Compound  Symmetry  System  Functional  Remark  Ballistic-limit G/W [G₀/nm]  Sharvin conductance per unit area [×10¹⁵ S/m²]  (G_bal/A)/(G_bal/A)_bulk  Fraction of bulk conductivity at the same constant scattering time
Ta  Im-3m  free-standing 1.87 nm thick (110) film, 8 atomic layers, 300 K, current along [1-1-1]  r2SCAN  not checked against measurements  32.7  1.35  0.794  0.627